Calculated properties

According to r²SCAN, orthorhombic AgGa (Pnma, #62) has a theoretical energy band gap of 0.00 eV.
At the r2SCAN+rVV10 shifted to the HSE06 gap level, monoclinic RbTiTe<sub>2</sub> (C2/c, #15) shows a refractive index at 589 nm for light polarized at 4° to b of 2.41, a refractive index at 589 nm nearly normal to the bc plane of 2.49 and a n(589 nm) at 4° from c of 3.21.
According to r²SCAN, orthorhombic LaNbO<sub>4</sub> (Cmc2<sub>1</sub>, #36) has an electron effective mass m* of 1.70 m_e.
According to r2SCAN+U, trigonal Sr<sub>3</sub>NiTa<sub>2</sub>O<sub>9</sub> (P-3m1, #164) has a G-modulus of 89.5 GPa, a tensile modulus of 227 GPa, a ν of 0.27, a density ρ of 7.17 g cm⁻³, a B of 164 GPa and a universal anisotropic index of 0.00.
At the r²SCAN level, PtSi64 (R-3m) shows a band gap pressure coefficient of -13.5 meV/GPa, a theoretical band-gap deformation potential dE_g/d ln V of 1.31 eV and a B of 97.1 GPa.
At the r²SCAN level, orthorhombic Cu<sub>2</sub>GeS<sub>3</sub> (Imm2, #44) shows a normalized first moment of the occupied S 3p projected density of states about E<sub>F</sub> of -4.71 eV.
At the r²SCAN level, rhombohedral NaZrS<sub>2</sub> (R-3m, #166) shows a R at λ = 450 nm of 26 %, a R at λ = 550 nm of 13 %, a R at λ = 633 nm of 7 % and a R at λ = 650 nm of 7 %.
According to r²SCAN, tetragonal Ru<sub>2</sub>Al<sub>3</sub> (I4/mmm, #139) has a B<sub>0</sub> of 195 GPa.
According to HSE06, monoclinic Ag<sub>5</sub>Cu<sub>3</sub>HP<sub>4</sub>O<sub>16</sub> (C2/c, #15) has a theoretical smallest direct band-gap energy E<sub>g</sub>,dir of 3.04 eV.
According to r²SCAN, rhombohedral BaGe(BO<sub>3</sub>)<sub>2</sub> (R-3, #148) has an electron mass m* in the basal (ab) plane of 0.87 m_e and an electron effective mass along c of 6.5 m_e.
According to r2SCAN+U, tetragonal Cu[B(OH)<sub>4</sub>]Cl (P4/n, #85) has an unsigned quadrupole coupling constant (QCC) of H of 0.258 MHz, a highest-frequency H NQR line of 0.201 MHz, a principal component of the electric field gradient at the boron site of -0.065 ×10²¹ V/m², a η<sub>Q</sub>(B) of 0.04, an unsigned quadrupole coupling constant (QCC) of B of 0.064 MHz and a highest-frequency B NQR line of 0.032 MHz.
According to r²SCAN, tetragonal Cu<sub>2</sub>HgSiSe<sub>4</sub> (I-42m, #121) has a G-modulus of 25.7 GPa, a tensile modulus of 68.3 GPa, a ν of 0.33, a density ρ of 6.19 g cm⁻³, a B of 66.6 GPa and a universal anisotropic index of 0.89. Measurements on Cu2HgSiSe4 (wurtz-stannite, Pmn21) find a density of 6.248 g/cm³ (300 K, X-ray).
At the r²SCAN level, LaPtGe (Imm2) shows a principal component of the electric field gradient at the germanium site of 9.54 ×10²¹ V/m², a η<sub>Q</sub>(Ge) of 0.08, an unsigned quadrupole coupling constant (QCC) of Ge of 45.2 MHz and a highest-frequency Ge NQR line of 7.53 MHz.
At the r2SCAN+rVV10 level, monoclinic RbNaMoS<sub>4</sub> (P2<sub>1</sub>/m, #11) shows a m<sub>h</sub>* along b of 0.67 m_e, a m* of holes at 8° from the a-axis of 3.5 m_e and a hole eff. mass (8° from ab-plane normal) of 15 m_e.
At the r²SCAN level, orthorhombic Ca<sub>3</sub>Au<sub>9</sub>Ga<sub>2</sub> (Pnnm, #58) shows a Fermi-level density of states of 0.33 per eV per atom.
According to r2SCAN+rVV10, monoclinic Os<sub>2</sub>OBr<sub>8</sub> (C2/m, #12) has a size of the spin moment per osmium atom with spin-orbit interaction included of 0.75 μ_B.
At the r2SCAN+rVV10 shifted to the HSE06 gap level, tetragonal Cu<sub>2</sub>CdI<sub>4</sub> (P-42m, #111) shows a theoretical energy difference ΔE (absorption onset minus band gap) of 0.03 eV, a direct absorption onset at α = 10 μm⁻¹ of 3.54 eV, a 589 nm absorption coefficient due to k-conserving transitions of 0.00 per μm and a photovoltaic efficiency limit of a 0.5 μm film from direct optical transitions of 12.5 %.
According to r²SCAN, K2Li2PuS4 (C2/m) has a m* of holes at 2° from the a-axis of 1.4 m_e, a m<sub>h</sub>* along b of 15 m_e and a hole eff. mass (2° from ab-plane normal) of 42 m_e.
According to r2SCAN+SOC, TaMnFeGe (F-43m) has a spin-orbit split-off energy of 0.063 eV, an energy separation of the spin-split valence bands of 0.00 meV and a CB spin splitting of 0.00 meV.
At the r²SCAN level, cubic Hf<sub>6</sub>AuSn (Pm-3, #200) shows a Hf 5d partial density of states at the Fermi level per eV per Hf atom of 0.58, an Au 5d partial density of states at the Fermi level per eV per Au atom of 0.046, a Sn 5s partial density of states at the Fermi level per eV per Sn atom of 0.021 and a Sn 5p partial density of states at the Fermi level per eV per Sn atom of 0.14.
According to r²SCAN, tetragonal LaPdCuP<sub>2</sub> (I-4m2, #119) has a Fermi-level density of states of 0.33 per eV per atom.
According to r2SCAN+rVV10 shifted to the HSE06 gap, C15H9NO4 (P-1) has a theoretical energy difference ΔE (absorption onset minus band gap) of 0.04 eV, a direct absorption onset at α = 10 μm⁻¹ of 2.42 eV, a 589 nm absorption coefficient due to k-conserving transitions of 0.00 per μm and a photovoltaic efficiency limit of a 0.5 μm film from direct optical transitions of 14.8 %.
At the r2SCAN+rVV10 level, monoclinic C<sub>8</sub>H<sub>12</sub>N<sub>6</sub>NiO<sub>2</sub>S<sub>2</sub> (P2<sub>1</sub>/c, #14) shows a principal component of the electric field gradient at the nickel site of 2.27 ×10²¹ V/m², a η<sub>Q</sub>(Ni) of 0.13, an unsigned quadrupole coupling constant (QCC) of Ni of 8.88 MHz, a highest-frequency Ni NQR line of 4.45 MHz, a principal component of the electric field gradient at the oxygen site of 16.8 ×10²¹ V/m² and a η<sub>Q</sub>(O) of 0.27.
According to r²SCAN, orthorhombic Y<sub>3</sub>Ge<sub>5</sub> (Fdd2, #43) has a 11 component of the elastic stiffness tensor in Voigt notation of 157 GPa, a 12 component of the elastic stiffness tensor in Voigt notation of 30.2 GPa, a 13 component of the elastic stiffness tensor in Voigt notation of 45.1 GPa, a 22 component of the elastic stiffness tensor in Voigt notation of 142 GPa, a 23 component of the elastic stiffness tensor in Voigt notation of 53.1 GPa and a 33 component of the elastic stiffness tensor in Voigt notation of 152 GPa.